First-principles data

AgCu4Sc5 (P4/mmm, no. 123) by r2SCAN+rVV10 → formation energy -0.26 eV per atom
AuErRaSe3 (Cmcm, no. 63), interstitial H by r2SCAN+rVV10, against HSE06's band edges (remark: 4f levels left out) → defect's deepest level, from the nearer band edge 0.92 eV, defect's donor level, below the conduction-band bottom 0.92 eV, defect's acceptor level, above the valence-band top 1.04 eV
SnPdMg (F-43m, no. 216) by r²SCAN → formation energy -0.55 eV per atom
luzonite AlGa3As4 by r2SCAN+rVV10 → bulk modulus 76 GPa